First-principles data

According to RPBE, diffusion of the Al self-interstitial along the Σ5 (310)[001] symmetric tilt grain boundary in θ-CuAl2 (remark: not checked against measurements; the defect's lowest form includes an antisite, and might come apart) has a segregation energy from the same defect in bulk CuAl2 (negative if bound) of -0.87 eV. According to PBEsol ΔSCF on r2SCAN+rVV10 geometries, a surface Al atom (bonded to 9 Al, and to S of the adsorbate; 0.2 Å above the adsorbate-free surface's top heavy atom) beside intact adsorbed EtSH on pristine Al(111) (coverage 0.91 per nm²) (remark: its lab check passed, but had no case like this) has a core-level Al 2p3/2 binding energy (from the Fermi level, calibrated to one measured line) of 72.99 eV and a core-level Al 2p3/2 binding-energy shift (relative to the substrate's own line) of 0.34 eV. At the transition-state theory on r2SCAN+rVV10 level, the reaction Ga(CH3)3(g) + H* → Ga(CH3)2* + CH4(g) (exchange with a surface group; the molecule's C atom bonds to the surface group's H atom, and the rest of the molecule stays on the surface) at a surface P atom on H-terminated InP(001)-(2×2) (one H on each dimer, 1.39 nm² cell) (remark: not checked against measurements) shows a log10 of the rate of crossing the barrier in s⁻¹ (from the gas at 1 Torr, per free site, 400 °C) of 0.1, a log10 of the rate of crossing the barrier in s⁻¹ (from the gas at 1 Torr, per free site, 550 °C) of 0.2, a log10 of the rate of crossing the barrier in s⁻¹ (from the gas at 1 Torr, per free site, 700 °C) of 0.3, a log10 of the rate constant of crossing the barrier in s⁻¹ (from the adsorbed state, 400 °C) of 5.8, a log10 of the rate constant of crossing the barrier in s⁻¹ (from the adsorbed state, 550 °C) of 7.1 and a log10 of the rate constant of crossing the barrier in s⁻¹ (from the adsorbed state, 700 °C) of 8.0. At the PBE0-D3(BJ)/SMD//B3LYP-D4 with no outer waters level, the half-reaction [VOF(OH)(H2O)3]⁺(aq) + H⁺(aq) + e⁻ → [VOF(H2O)4]⁺(aq) (remark: the same calculation in ωB97M-V/SMD missed its lab check; the method's mean absolute error on like measurements is 0.38 V) shows a standard reduction potential vs SHE of 1.30 V. At the transition-state theory on PBE0-D3(BJ) level, the gas-phase reaction Ir(Me-amd)(chd) + NH3 → Ir(NH2)(chd) + HMe-amd (Me-amd: N,N'-dimethylacetamidinato, chd: 1,3-cyclohexadiene) (remark: not checked against measurements; the saddle lies below the separated products; the reactants first form a complex; the barrier from the reactants' complex may be much higher) shows a log10 of the rate per molecule in s⁻¹ under 100 Pa of the co-reactant (200 °C) of -0.3, a log10 of the rate per molecule in s⁻¹ under 100 Pa of the co-reactant (300 °C) of 1.3 and a log10 of the rate per molecule in s⁻¹ under 100 Pa of the co-reactant (400 °C) of 2.5. At the RPBE on rescaled rev-vdW-DF2 geometries level, As in place of one Co atom 0.9 Å below the Co/Si-terminated CoSi(100) surface (As relaxes off the site) (remark: the same calculation in rev-vdW-DF2 missed its lab check on pure metals; the clean slab may be magnetic) shows a substitution energy (As taken from gaseous AsH3 minus 3/2 H2, Co returned to ferromagnetic solid Co) of -0.01 eV. At the r2SCAN+rVV10 level, tetragonal (P42/nmc) Hf0.5Zr0.5O2 co-doped with 6.25 at.% Y and 6.25 at.% Ta (cation basis) (stress-free, one quasi-random Hf14Zr14Y2Ta2O64 cell) shows an effective coordination number of Ta of 4.9, a mean bond length of Ta of 1.957 Å, an effective coordination number of O of 3.2 and a mean bond length of O of 2.137 Å. At the optB88-vdW on rev-vdW-DF2 geometries level, an ordered monolayer of the thiol C6H6S (R-SH → RS* + ½ H2, R = phenyl) on pristine Pt(111) (4.28 molecules per nm², 2 per cell) (remark: this kind of calculation missed its lab check; such changes were mostly too negative; noisy by about 0.05 eV) shows a change in work function on coating of -2.18 eV. At the HSE06 band edges on the r2SCAN+rVV10 line-up level, a NiAl(001)/BaTiO3(001)/NiAl(001) capacitor (P4mm film, Ni-terminated electrodes) under short-circuit boundary conditions (17 cation planes thick, ending in BaO, CsCl-type NiAl strained to fit the film, abrupt single-domain model) (remark: this method missed its lab check) shows an electron barrier (interface that the polarization points away from) of 1.06 eV, an electron barrier (interface that the polarization points toward) of 0.83 eV, a hole barrier (interface that the polarization points away from) of 2.27 eV and a hole barrier (interface that the polarization points toward) of 2.50 eV. At the RPBE//rev-vdW-DF2 level, atomic Al adsorbed on Al/Ni-terminated NiAl(110) precovered with 10.7 O per nm² (0.94 nm² cell) (remark: the same calculation in rev-vdW-DF2 missed its lab check on clean surfaces) shows a formation energy (against Al(s)) of -0.93 eV and a change in adsorption energy from the clean surface (positive if weaker) of -1.26 eV. According to PW6B95-D3(BJ)//ωB97X-D3(BJ), the reactant complex of the gas-phase reaction Ru(tmm)(CO)2 + Si(OH)3(Si(OH)3) → Ru(Si(OH)3)2(tmm)(CO)2 (singlet; second reactant: a molecular model of an oxygen vacancy, which is an Si-Si bond; surface modeled: silica; tmm: trimethylenemethane) (remark: not checked against measurements) has an enthalpy at 298 K relative to the separated reactants of -85.4 kJ/mol. According to r2SCAN-D4//ωB97X-D3(BJ), the gas-phase dissociative electron attachment e⁻ + aniline → C6H6N⁻ (SMILES [NH]c1ccccc1) + H (remark: not checked against measurements) has a thermochemical threshold energy at 0 K of 2.20 eV. At the harmonic transition-state theory on optB88-vdW//rev-vdW-DF2 level, the elementary step CH3CHC* → CH2CHC* + H* on the Si-terminated (011) surface of PtSi (axes b < a < c) (remark: the same calculation in rev-vdW-DF2 missed its lab check on barriers; the surface itself rearranges) shows a log10 of the forward rate constant in s⁻¹ (200 °C) of 3.1, a log10 of the forward rate constant in s⁻¹ (300 °C) of 4.7 and a log10 of the forward rate constant in s⁻¹ (400 °C) of 5.8. At the rev-vdW-DF2 on r2SCAN+rVV10 geometries level, one Nb atom on a free-standing trigonal-prismatic (1H) MoSe2 monolayer lacking one Se atom in the upper face and the Se atom directly beneath it (remark: the same calculation in r2SCAN+rVV10 missed its lab check) shows a binding energy (at its deepest site, against the free atom, positive if bound) of 5.97 eV, an energy relative to the free atom (at the transition state for passing through) of -3.75 eV, an energy relative to an adatom on the pristine sheet (at its deepest site) of -3.51 eV and an energy relative to an adatom on the pristine sheet (at the transition state for passing through) of -1.29 eV. At the ωB97X-V level, the reactant complex of the gas-phase silylation Ni(tmeda)Cl2 + Si2H6 → Ni(tmeda)(SiH3)Cl + SiH3Cl (triplet; tmeda: tetramethylethylenediamine) shows a total Hirshfeld charge on the first reactant's atoms of 0.07 e and a net spin population on the first reactant's atoms of 1.95. At the transition-state theory on HSE06-D3(BJ)//r2SCAN+rVV10 level, the reaction [C11H19O2]* + MoO2Cl2 → Cl* + [C11H19O2]MoO2Cl at a full inhibitor layer of 2,2,6,6-tetramethyl-3,5-heptanedione (enol) (bound by Hthd + NH2* → C11H19O2* + NH3; 1.7 per nm²) on amorphous Si3N4 with 4.3 NH2 and 4.3 NH per nm² (1.16 nm² cell, gas at 10 Pa) (remark: not checked against measurements; from a constrained structure, not a true saddle; its edge-sharing tetrahedra may be unusually reactive; one patch of a glass that a learned potential made; the slab has a lower form; with estimated vibrations) shows a log10 of the rate constant of the reaction from the adsorbed state in s⁻¹ (400 °C) of -13.4.